Calculated properties

We ran DFT-PBEsol on Cu incorporated on the Zn sublattice (4-fold site) in monoclinic Pt₄Sr₃Zn₄ (C2/m, monoclinic) (1/12 substitution) and found that its density of states within about 0.4 eV of the Fermi level is 0.344 states/eV per atom. When S incorporated on the N sublattice in tetragonal magnesium germanium nitride (MgGeN₂) (I4̄2d, tetragonal) (1/20 substitution) is calculated with WC (remark: doubtful: it includes the strain energy of another functional's geometry), the substitution energy is 2.48 eV. When the (311) facet of cubic In₂Rh (Fm3̄m, cubic) (11.4 Å thick) is calculated with r2SCAN+SOC (remark: doubtful), the density of states within about 0.2 eV of the Fermi level is 0.537 states/eV per atom. When orthorhombic O₂SnSr (Pmmn, orthorhombic) is calculated with DFT-HSE06, the lattice constant a is 3.748 Å, the lattice constant b is 6.112 Å, the lattice constant c is 7.534 Å, the density is 4.586 g/cm³, the mean distance to the nearest neighbour is 2.104 Å and the mean distance from Sr to its 6 nearest neighbours is 2.547 Å.